HSE06 run on diamond cubic Si [Fd-3m], Sb on Si's site next to interstitial Si (remark: Sb_Si–Si_i(+1) is lower with its parts further apart) finished: association energy ((Sb_Si–Siᵢ)⁺ formed from Sb_Si⁺ + Siᵢ⁰, energy released on pairing) = -0.02 eV
r2SCAN run on cubic Sc2O3 [Ia-3], Mg on Sc's site next to N on O's site finished: association energy ((Mg_Sc–N_O)³⁺ formed from Mg_Sc⁻ + N_O⁴⁺, energy released on pairing) = 1.55 eV, association energy ((Mg_Sc–N_O)²⁺ formed from Mg_Sc⁻ + N_O³⁺, energy released on pairing) = 1.74 eV, association energy ((Mg_Sc–N_O)⁺ formed from Mg_Sc⁻ + N_O²⁺, energy released on pairing) = 0.79 eV, association energy ((Mg_Sc–N_O)⁰ formed from Mg_Sc⁻ + N_O⁺, energy released on pairing) = 0.46 eV, association energy ((Mg_Sc–N_O)⁻ formed from Mg_Sc⁻ + N_O⁰, energy released on pairing) = 0.05 eV, association energy ((Mg_Sc–N_O)²⁻ formed from Mg_Sc⁻ + N_O⁻, energy released on pairing) = -0.56 eV
r2SCAN run on 4H-CSi, substitutional Al on the Si site paired with substitutional B on the Si site (Al_Si–B_Si) finished: association energy ((Al_Si–B_Si)²⁻ formed from Al_Si⁻ + B_Si⁻, energy released on pairing) = -0.47 eV
HSE06 run on monoclinic GaInO₄Zn [P2/m], substitutional W on the In site paired with antisite Zn on the Ga sublattice (W_In–Zn_Ga), alloy with ordered site occupancy (remark: W_In(+3) may not be converged) finished: association energy ((W_In–Zn_Ga)²⁺ formed from W_In³⁺ + Zn_Ga⁻, energy released on pairing) = 0.95 eV